{"formula": "Hg2SnS", "sg": "P21/m", "xc": "r2SCAN+rVV10", "R(450 nm) [%]": 51, "R(550 nm) [%]": 50, "R(633 nm) [%]": 53, "R(650 nm) [%]": 53}
{"formula": "SrPdP", "sg": "I41md", "xc": "DFT-r2SCAN", "R(450 nm) [%]": 34, "R(550 nm) [%]": 46, "R(633 nm) [%]": 43, "R(650 nm) [%]": 42}
{"formula": "Ni5Sn4Sr2", "sg": "C2/m, No. 12", "xc": "DFT-r2SCAN", "R(450 nm) [%]": 38, "R(550 nm) [%]": 47, "R(633 nm) [%]": 53, "R(650 nm) [%]": 54}
{"formula": "AlLa2Pt2", "sg": "C2/c, No. 15", "xc": "DFT-r2SCAN", "R(450 nm) [%]": 44, "R(550 nm) [%]": 55, "R(633 nm) [%]": 61, "R(650 nm) [%]": 62}